Simulation summary

- In2NbTi3 [P4/mmm]: DFT (r2SCAN) average QTAIM charge of Ti 0.87 e, average QTAIM charge of Nb -0.71 e, average QTAIM charge of In -0.95 e
- ordered CaIrIn0.5Al1.5 [Cm]: DFT (r2SCAN) iridium 5d occupation number per atom 8.4, band center ε_5d − E_F of occupied Ir states -2.67 eV, indium 5s occupation number per atom 1.2, band center ε_5s − E_F of occupied In states -5.76 eV, indium 5p occupation number per atom 2.4, band center ε_5p − E_F of occupied In states -2.79 eV
- Au6TiSc [Pmm2]: DFT (r2SCAN) ΔE_f -0.5 eV per atom
- Cu2CaGe2 [P4/nmm]: DFT (r2SCAN) unscreened Drude plasma frequency ħω_p 6.07 eV, unscreened plasma energy (minimum over polarisation directions) 5.51 eV, lowest-energy plasmon 14.72 eV, localized surface plasmon resonance quality factor −ε_1/ε_2 at 633 nm 1.3, solar absorptivity of the opaque material 33 %, visible transmittance T_vis at a film thickness of 10 nm 50 %
- Gd2CaO4 [Pnma]: DFT (r2SCAN) largest sphere-integrated spin magnetic moment 6.85 Bohr magnetons, energy of the most stable non-altermagnetic spin configuration with respect to the most stable altermagnetic one -1.7 meV per magnetic atom
- K3NaIn2Br6 [C2/m]: r²SCAN+rVV10 electric field gradient V_zz at Na 0.012 ×10²¹ V/m², EFG asymmetry parameter η at the Na site 0.64, Na quadrupolar coupling constant C_Q (absolute value) 0.031 MHz, highest pure quadrupole resonance frequency of sodium 0.016 MHz, electric field gradient V_zz at In 0.67 ×10²¹ V/m², EFG asymmetry parameter η at the In site 0.08
- Y3MgRu2 [P4/mmm]: DFT (r2SCAN) ΔE_f -0.3 eV per atom
- HfCs2I2Br4 [I4/mmm]: r²SCAN+rVV10 hole effective mass m_h* in the (001) plane 1.9 m_0, hole effective mass along c 0.78 m_0
- TlNiMo2O8 [P-3m1]: r²SCAN+U hole effective mass m_h* in the (001) plane 4.3 m_0, hole effective mass along c 1.7 m_0
- Ga4CuNi5 [P4/mmm]: DFT (r2SCAN) real relative permittivity (n² − k²) at 633 nm -4.9, imaginary permittivity ε″ at 633 nm 11
- Pb6B10O21 [P-1]: r²SCAN shifted to the HSE06 gap lowest photon energy with direct absorption coefficient α_dir ≥ 1 μm⁻¹ 4.86 eV, calculated absorption onset relative to the band gap 0.51 eV, lowest photon energy with direct absorption coefficient α_dir ≥ 10 μm⁻¹ 5.34 eV, optical absorption coefficient for vertical transitions at a wavelength of 589 nm 0.00 per μm, maximum theoretical PV efficiency for a 0.5-micrometer-thick absorber (direct absorption only) 0.0 %
- Ag2F5 [C2/c]: DFT (r2SCAN) visible transmittance T_vis at a film thickness of 10 nm 68 %, energy width ΔE of the hyperbolic window 0.00 eV, ⟨ε_2^inter⟩ (800–2500 nm) 12
- LaMgIr4 [F-43m]: DFT (r2SCAN) real relative permittivity (n² − k²) at 633 nm -11, imaginary permittivity ε″ at 633 nm 32
- Na6InSn2 [R-3m]: DFT (r2SCAN) ΔE_f -0.2 eV per atom
- ZnBiF6 [R-3]: DFT (r2SCAN) V/N 15 Å3/atom
- Ni5U [F-43m]: DFT (r2SCAN) smallest nickel–nickel separation d_min 2.35 Å, distance between the nearest uranium and nickel atoms 2.78 Å